reaction cyclo[C(CHCH)CHCHCHCH]* → cyclo[C(CHC)CHCHCHCH]* + H* on Al-terminated Ni$_{2}$Al$_{3}$(10-11); rev-vdW-DF2 (remark: not checked against measurements); ΔE$_{rxn}$ (species adsorbed separately) -0.20 eV
amorphous In-Ga oxide (In:Ga = 2:1), O atom (bonded to 3 In and 1 Ga; 3.24 Å from the defect) at an O vacancy holding one H (charge +1; as H on metal; the missing O was bonded to 3 In and 1 Ga; nearest metals In at 2.2 Å, In at 2.2 Å, In at 2.2 Å, Ga at 2.3 Å and Ga at 4.0 Å); r²SCAN (remark: such values missed their lab check; a learned potential made the glass); ¹⁷O quadrupole coupling C_Q (eQV_zz/h) 2.03 MHz; η (EFG) 0.85